DFT results

DFT (r2SCAN) gives CoRu4Al5 (space group P4/mmm, no. 123) an electrons per atom (filled shells, Co 3d) of 8.0, a band centre from the Fermi level (filled shells, Co 3d) of -1.61 eV, an electrons per atom (filled shells, Ru 4d) of 7.6, a band centre from the Fermi level (filled shells, Ru 4d) of -2.15 eV, an electrons per atom (filled shells, Al 3p) of 2.0 and a band centre from the Fermi level (filled shells, Al 3p) of -3.77 eV.

r2SCAN+U gives Ca2Mn2O5 (space group Pbam, no. 55) an electrons per atom (filled shells, Mn 3d) of 5.0, a band centre from the valence band top (filled shells, Mn 3d) of -3.37 eV, an electrons per atom (filled shells, O 2p) of 5.2 and a band centre from the valence band top (filled shells, O 2p) of -2.66 eV.

DFT (r2SCAN) gives BaZnP2 (space group I4/mmm, no. 139) an electrons per atom (filled shells, Ba 5p) of 6.0, a band centre from the Fermi level (filled shells, Ba 5p) of -13.15 eV, an electrons per atom (filled shells, Zn 3d) of 10, a band centre from the Fermi level (filled shells, Zn 3d) of -7.43 eV, an electrons per atom (filled shells, P 3p) of 4.3 and a band centre from the Fermi level (filled shells, P 3p) of -2.40 eV.

DFT (r2SCAN) predicts that TiZn7 (space group R-3m, no. 166) has an electrons per atom (filled shells, Ti 3d) of 3.6, a band centre from the Fermi level (filled shells, Ti 3d) of -1.76 eV, an electrons per atom (filled shells, Zn 3d) of 10 and a band centre from the Fermi level (filled shells, Zn 3d) of -8.05 eV.

DFT (r2SCAN) gives Nb4NiB (space group P4/mcc, no. 124) an electrons per atom (filled shells, Nb 4d) of 4.2, a band centre from the Fermi level (filled shells, Nb 4d) of -2.13 eV, an electrons per atom (filled shells, Ni 3d) of 8.7, a band centre from the Fermi level (filled shells, Ni 3d) of -2.42 eV, an electrons per atom (filled shells, B 2p) of 2.5 and a band centre from the Fermi level (filled shells, B 2p) of -2.95 eV.

r2SCAN+rVV10 gives C11H7Co2N3O7 (space group P-1, no. 2) an electrons per atom (filled shells, N 2p) of 3.6, a band centre from the valence band top (filled shells, N 2p) of -5.41 eV, an electrons per atom (filled shells, H 1s) of 0.6 and a band centre from the valence band top (filled shells, H 1s) of -7.30 eV.

r2SCAN+rVV10 gives Li2UAt6 (space group P-31m, no. 162) an electrons per atom (filled shells, U 6d) of 2.3, a band centre from the valence band top (filled shells, U 6d) of -3.03 eV, an electrons per atom (filled shells, U 5f) of 2.9, a band centre from the valence band top (filled shells, U 5f) of -0.55 eV, an electrons per atom (filled shells, At 6p) of 5.3 and a band centre from the valence band top (filled shells, At 6p) of -1.78 eV.

DFT (r2SCAN) predicts that Ba5Al3F19 (space group I4/m, no. 87) has an electrons per atom (filled shells, Ba 5p) of 5.9, a band centre from the valence band top (filled shells, Ba 5p) of -8.51 eV, an electrons per atom (filled shells, Al 3p) of 0.5, a band centre from the valence band top (filled shells, Al 3p) of -3.11 eV, an electrons per atom (filled shells, F 2p) of 5.8 and a band centre from the valence band top (filled shells, F 2p) of -1.56 eV.

DFT (r2SCAN) gives Mn2Co2NiIrAl2 (space group P-4m2, no. 115) an electrons per atom (filled shells, Mn 3d) of 5.7, a band centre from the Fermi level (filled shells, Mn 3d) of -2.37 eV, an electrons per atom (filled shells, Co 3d) of 7.9, a band centre from the Fermi level (filled shells, Co 3d) of -1.77 eV, an electrons per atom (filled shells, Ni 3d) of 8.8 and a band centre from the Fermi level (filled shells, Ni 3d) of -2.35 eV.

DFT (r2SCAN) predicts that SmGdV2O8 (space group I-4m2) has an electrons per atom (filled shells, V 3d) of 2.9, a band centre from the valence band top (filled shells, V 3d) of -2.93 eV, an electrons per atom (filled shells, O 2p) of 4.8 and a band centre from the valence band top (filled shells, O 2p) of -1.86 eV.

DFT (r2SCAN) predicts that AgHg(CO3)2 (space group C2/c, no. 15) has an electrons per atom (filled shells, O 2p) of 4.8 and a band centre from the valence band top (filled shells, O 2p) of -3.92 eV.

DFT (r2SCAN) predicts that Zr2AgSn (space group P4/mmm, no. 123) has an electrons per atom (filled shells, Sn 5p) of 3.1 and a band centre from the Fermi level (filled shells, Sn 5p) of -2.91 eV.